Computed values

model B of the Si(110)–SiO$_2$ interface with one silicon atom moving along the O–Si⁴⁺–O unit around site 6 (Si–O–Si = 129° and 150°) was studied in HSE06, where its form. energy w.r.t. the atom in c-Si equals 3.09 eV.